{"compound": "R-3m HgIn (01-12)/Pnma Sr2Sn (100)", "method": "r²SCAN+rVV10", "remark": "this method failed a lab check: work of separation", "work of separation [J/m²]": 1.29}
{"compound": "Hf2Ga3 on BeTe(110)", "method": "DFT (r2SCAN)", "interface energy [J/m²]": 0.84}
{"compound": "Pm-3m TmIn3(100) on Aea2 Si2CN4(100)", "method": "r²SCAN+rVV10", "shortest distance across [Å]": 2.15, "interface dipole [eV]": -0.97}
{"compound": "F-43m cadmium telluride (110)/P-4m2 CdZnTe2 (100) [zincblende (110)], fit 3", "method": "r²SCAN+rVV10 with HSE06 band edges", "remark": "this method missed its lab check", "valence offset (film less substrate) [eV]": -0.14, "conduction offset (film less substrate) [eV]": -0.38}